DFT results

Crystal & Theory & Barrier to O₂ dissociation [eV] & Dissociative chemisorption energy ΔE_diss of O₂ [eV] & Work function of the surface before the arrival of O₂ [eV] \\
\hline
O2 on Co(0001), bare & the mean of r²SCAN and BEEF-vdW & 0.00 & -4.85 & 5.04 \\
O₂ on (110)-oriented niobium with an oxygen adlayer of 1/4 monolayer & the mean of r²SCAN and BEEF-vdW & 0.00 & -9.37 & 4.54 \\